Calculated properties

## amorphous Zn80Sn12In8 oxide
r²SCAN results
remark: a learned potential made the glass
static dielectric constant: 13.1

## amorphous Hf₁₅La₁₀.₇Ti₆.₈Y₃.₂O₆₄.₃
r²SCAN results
remark: a learned potential made the glass
static dielectric constant: 21.9

## amorphous Ge38S38Te24
r²SCAN results
remark: a learned potential made the glass
static dielectric constant: 12.3

## amorphous Sn₁₄.₇Ge₁₀.₅In₉.₈O₆₅
r²SCAN results
remark: a learned potential made the glass
static dielectric constant: 14.0

## amorphous Al50Hf50 oxynitride with 20% N
r²SCAN results
remark: a learned potential made the glass
static dielectric constant: 15.3

## amorphous Hf₂₀.₃Al₆.₂Zr₆.₂Ti₁.₇O₆₅.₆
r²SCAN results
remark: a learned potential made the glass
static dielectric constant: 19.2

## amorphous germanium-arsenic-tellurium-sulfur (42 at.% Ge, 22 at.% As, 9 at.% Te and 27 at.% S)
r²SCAN results
remark: a learned potential made the glass
static dielectric constant: 17.9

## amorphous Sn51Si26Zn12Ga11 oxide
r²SCAN results
remark: a learned potential made the glass
static dielectric constant: 10.9

## amorphous germanium-sulfur (29 at.% Ge and 71 at.% S)
r²SCAN results
remark: a learned potential made the glass
static dielectric constant: 5.58

## amorphous Ta₁₅.₇Hf₁₅.₁O₆₉.₃
r²SCAN results
remark: a learned potential made the glass
static dielectric constant: 19.6

## amorphous In₃₃.₉Ge₃.₂Zn₂.₈O₆₀.₁
r²SCAN results
remark: a learned potential made the glass
static dielectric constant: 15.2

## amorphous La₂₃.₃Y₁₅.₅Sr₄.₃O₄₅.₅N₁₁.₄
r²SCAN results
remark: a learned potential made the glass
static dielectric constant: 23.4

## amorphous IGTO (In:Ga:Sn = 70:17:13)
r²SCAN results
remark: a learned potential made the glass
static dielectric constant: 15.4

## amorphous In₃₁.₈Al₅.₃Mg₃.₇O₅₉.₃
r²SCAN results
remark: a learned potential made the glass
static dielectric constant: 14.1

## amorphous La85Hf15 oxynitride with 9% N
r²SCAN results
remark: a learned potential made the glass
static dielectric constant: 26.5

## amorphous Ta₁₂.₈Hf₈.₄Zr₇.₅Ge₂.₅O₆₈.₈
r²SCAN results
remark: a learned potential made the glass
static dielectric constant: 18.6

## amorphous germanium-tellurium-selenium (9 at.% Ge, 7 at.% Te and 84 at.% Se)
r²SCAN results
remark: a learned potential made the glass
static dielectric constant: 9.37

## amorphous Al₂₆.₄Sr₂₂.₅O₂₉.₁N₂₂
r²SCAN results
remark: a learned potential made the glass
static dielectric constant: 13.6

## amorphous Nb₂₂.₂Hf₇.₄O₇₀.₄
r²SCAN results
remark: a learned potential made the glass
static dielectric constant: 18.8

## amorphous IGZO (Zn:Ga:In = 52:32:16)
r²SCAN results
remark: a learned potential made the glass
static dielectric constant: 13.0

## amorphous Zn₁₆.₈Ga₁₁.₃Al₇.₁Sn₆.₇O₅₈
r²SCAN results
remark: a learned potential made the glass
static dielectric constant: 11.2

## amorphous ITZO (Zn:Sn:In = 58:26:16)
r²SCAN results
remark: a learned potential made the glass
static dielectric constant: 14.7

## amorphous Si₂₁K₉.₅B₉.₁O₆₀.₄
r²SCAN results
remark: a learned potential made the glass
static dielectric constant: 5.20

## amorphous Zr₂₆.₁La₈.₇O₆₅.₂
r²SCAN results
remark: a learned potential made the glass
static dielectric constant: 22.9